Simulation summary

HSE predicts that Na$_{2}$H$_{2}$ClF$_{3}$ in No. 6 (+4.5% biaxial strain in the (001) plane) (remark: without LO-TO splitting) has a highest phonon wavenumber at q = 0 (without LO–TO splitting) of 2544 cm-1.
GGA-PBEsol gives calcium pyrovanadate (Ca$_{2}$V$_{2}$O$_{7}$) in No. 2 (+2% biaxial strain in the (001) plane, other dimensions held) (remark: without LO-TO splitting) a highest phonon wavenumber at q = 0 (without LO–TO splitting) of 907 cm-1.
GGA-PBEsol gives PbTe$_{2}$ in No. 58 (remark: without LO-TO splitting) a highest phonon wavenumber at q = 0 (without LO–TO splitting) of 179 cm-1.
GGA-PBEsol gives CaCu$_{2}$SiS$_{4}$ in No. 121 (+0.8% uniaxial strain along [100]) (remark: without LO-TO splitting) a highest phonon wavenumber at q = 0 (without LO–TO splitting) of 510 cm-1.
r²SCAN gives WMo$_{3}$ in No. 71 (remark: without LO-TO splitting) a highest phonon wavenumber at q = 0 (without LO–TO splitting) of 268 cm-1.
vdW-DF-C09 gives Ag$_{2}$CdZrS$_{4}$ in No. 121 (remark: without LO-TO splitting) a highest phonon wavenumber at q = 0 (without LO–TO splitting) of 366 cm-1.
GGA-PBEsol predicts that Ni$_{3}$Al$_{2}$Si in No. 123 (remark: without LO-TO splitting) has a highest phonon wavenumber at q = 0 (without LO–TO splitting) of 359 cm-1.
BEEF-vdW gives Ni$_{2}$AuCd in No. 123 (+0.5% uniaxial strain along [100]) (remark: without LO-TO splitting) a highest phonon wavenumber at q = 0 (without LO–TO splitting) of 206 cm-1.
PET-OMat-S (machine-learned potential) gives CaCo$_{3}$SnGe in No. 187 (on the lattice of CaRh3SnGe) (remark: without LO-TO splitting) a highest phonon wavenumber at q = 0 (without LO–TO splitting) of 232 cm-1.
BEEF-vdW gives AcSCl in No. 216 (+1% biaxial strain in the (111) plane) (remark: without LO-TO splitting) a highest phonon wavenumber at q = 0 (without LO–TO splitting) of 213 cm-1.
PET-OMAD-S (machine-learned potential) predicts that Y$_{2}$GeS in No. 166 (remark: without LO-TO splitting) has a highest phonon wavenumber at q = 0 (without LO–TO splitting) of 253 cm-1.
HSEsol predicts that Al$_{2}$Tl$_{2}$SSe$_{3}$ in No. 156 (remark: without LO-TO splitting) has a highest phonon wavenumber at q = 0 (without LO–TO splitting) of 405 cm-1.
vdW-DF2 predicts that WGeSi in No. 123 (remark: without LO-TO splitting) has a highest phonon wavenumber at q = 0 (without LO–TO splitting) of 369 cm-1.
SevenNet-l3i5 (machine-learned potential) predicts that CdPtH$_{6}$ in No. 148 (on the lattice of PdPtH6) (remark: without LO-TO splitting) has a highest phonon wavenumber at q = 0 (without LO–TO splitting) of 2065 cm-1.
GGA-PBEsol predicts that Sr$_{2}$AuO$_{2}$Br in No. 166 (remark: without LO-TO splitting) has a highest phonon wavenumber at q = 0 (without LO–TO splitting) of 597 cm-1.
GGA-PBEsol predicts that Ag$_{3}$CuCl$_{4}$ in No. 121 (+2.4% biaxial strain in the (100) plane) (remark: without LO-TO splitting) has a highest phonon wavenumber at q = 0 (without LO–TO splitting) of 240 cm-1.